Computed values

Vacancy-mediated migration of La in MoSi<sub>2</sub> in I4/mmm (Si-site substitutional–vacancy pair, vacancy also on the Si site) was studied in r2SCAN, where its Bader charge on La at the saddle point equals 0.81 e, its La magnetic moment at the saddle point equals 0 Bohr magnetons, its defect relaxation volume in the saddle-point configuration equals 16.5 Å^3, its shortest La–Mo separation in the transition-state geometry equals 2.48 Å and its shortest La–Si separation in the transition-state geometry equals 2.74 Å. Cu on La's site in hexagonal La2O3 in P-3m1 (charge -2) was studied in r2SCAN, where its average Bader charge of 2 La atoms 3.6 Å from the defect center equals 2.06 e, its Bader atomic charge at a single La site (distance to defect centre: 3.8 Å) equals 2.10 e, its Bader atomic charge at a single O site (distance to defect centre: 3.9 Å) equals -1.37 e, its Bader atomic charge at a single O site (distance to defect centre: 4.1 Å) equals -1.37 e, its Bader atomic charge at a single O site (distance to defect centre: 4.2 Å) equals -1.37 e and its Bader atomic charge at a single La site (distance to defect centre: 5.2 Å) equals 2.08 e. Within r2SCAN, lanthanum interstitial in amorphous TiSi (inserted into the largest voids, then relaxed, average over sites) (remark: a learned potential made the glass) is found to have a Bader charge of La at rest of 1.02 e, a Bader volume of La at rest of 20.5 Å^3, a La magmom, relaxed site of 0 Bohr magnetons and a first-neighbour distance of the La atom at its local energy minimum of 2.79 Å. Within r2SCAN, an extra La atom in amorphous W4N (relaxed from the largest voids, mean over sites) (remark: a learned potential made the glass) is found to have a Bader charge of La at the saddle point of the lowest-barrier hop of 1.12 e, a Bader volume of La at the saddle point of the lowest-barrier hop of 18.5 Å^3, a μ(La) at the saddle point, lowest-barrier hop of 0 Bohr magnetons and a first-neighbor distance of La at the saddle of the hop with the lowest activation energy of 2.44 Å. Within r2SCAN, lanthanum interstitial in amorphous Ni<sub>55</sub>W<sub>45</sub> (inserted into the largest voids, then relaxed, average over sites) (remark: a learned potential made the glass) is found to have a Bader charge of La at rest of 0.95 e, a Bader volume of La at rest of 17.6 Å^3, a La magmom, relaxed site of 0 Bohr magnetons and a first-neighbour distance of the La atom at its local energy minimum of 2.52 Å. La migration by the vacancy mechanism in ZrB2 in P6/mmm (on Zr's site, paired with a vacancy of Zr) was studied in r2SCAN, where its QTAIM charge of La in the ground-state configuration equals 1.26 e, its local magnetic moment on La in the most stable configuration equals 0 Bohr magnetons, its ΔV<sub>rel</sub> (ground state) equals 8.1 Å^3, its d<sub>min</sub>(La-B) in the lowest-energy configuration equals 2.59 Å and its d<sub>min</sub>(La-Zr) in the lowest-energy configuration equals 3.10 Å.